{"compound": "magnesium mercury telluride (Mg3HgTe4)", "space_group": "#121", "system": "temperature: 900, bands: hse06, carriers: holes, doping: 19", "method": "AMSET without the carriers' screening of phonons (r2SCAN's bands fitted to HSE06's, with spin-orbit coupling)", "Seebeck coefficient with 10¹⁹ holes per cm³ at 900 K by AMSET [μV/K]": 475, "peak power factor with holes at 900 K by AMSET [μW/(cm K²)]": 8.8, "peak power factor with holes at 900 K by AMSET along the best axis [μW/(cm K²)]": 9.0, "ratio of the best axis's peak power factor with holes at 900 K by AMSET to the worst axis's at that doping": 1.1, "peak figure of merit with holes at 900 K for an assumed lattice": 0.58}
{"compound": "Cu2SiTe3", "space_group": "#9", "method": "AMSET without the carriers' screening of phonons (r2SCAN's bands fitted to HSE06's, with spin-orbit coupling)", "Seebeck coefficient with 10¹⁹ holes per cm³ at 900 K by AMSET [μV/K]": 388, "rate at which polar phonons scatter holes in the pure crystal at 900 K [per ps]": 24.0, "share of polar phonons in the pure crystal's scattering of holes at 900 K [%]": 77}
{"compound": "NbI2Cl2", "space_group": "#71", "system": "temperature: 900, bands: hse06, carriers: holes, doping: 19", "method": "AMSET without the carriers' screening of phonons (r2SCAN's bands fitted to HSE06's, without spin-orbit coupling)", "Seebeck coefficient with 10¹⁹ holes per cm³ at 900 K by AMSET [μV/K]": 579, "peak power factor with holes at 900 K by AMSET [μW/(cm K²)]": 1.1, "peak power factor with holes at 900 K by AMSET along the best axis [μW/(cm K²)]": 2.4, "ratio of the best axis's peak power factor with holes at 900 K by AMSET to the worst axis's at that doping": 7.1, "peak figure of merit with holes at 900 K for an assumed lattice": 0.09}
{"compound": "K2Mg3SiP4", "space_group": "Ibam", "system": "temperature: 900, bands: hse06, carriers: holes, doping: 19", "method": "AMSET without the carriers' screening of phonons (r2SCAN's bands fitted to HSE06's, with spin-orbit coupling)", "Seebeck coefficient with 10¹⁹ holes per cm³ at 900 K by AMSET [μV/K]": 468, "peak power factor with holes at 900 K by AMSET [μW/(cm K²)]": 4.1, "peak power factor with holes at 900 K by AMSET along the best axis [μW/(cm K²)]": 5.8, "ratio of the best axis's peak power factor with holes at 900 K by AMSET to the worst axis's at that doping": 2.1, "peak figure of merit with holes at 900 K for an assumed lattice": 0.33}
{"compound": "Sn7GeO16", "space_group": "#71", "method": "AMSET without the carriers' screening of phonons (r2SCAN's bands fitted to HSE06's, with spin-orbit coupling)", "Seebeck coefficient with 10¹⁹ holes per cm³ at 900 K by AMSET [μV/K]": 456, "rate at which polar phonons scatter holes in the pure crystal at 900 K [per ps]": 766.7, "share of polar phonons in the pure crystal's scattering of holes at 900 K [%]": 99}
{"compound": "MgCN2", "space_group": "#166", "system": "temperature: 900, bands: hse06, carriers: holes, doping: 19", "method": "AMSET without the carriers' screening of phonons (r2SCAN's bands fitted to HSE06's, with spin-orbit coupling)", "Seebeck coefficient with 10¹⁹ holes per cm³ at 900 K by AMSET [μV/K]": 570, "peak power factor with holes at 900 K by AMSET [μW/(cm K²)]": 5.4, "peak power factor with holes at 900 K by AMSET along the best axis [μW/(cm K²)]": 5.9, "ratio of the best axis's peak power factor with holes at 900 K by AMSET to the worst axis's at that doping": 1.2, "peak figure of merit with holes at 900 K for an assumed lattice": 0.39}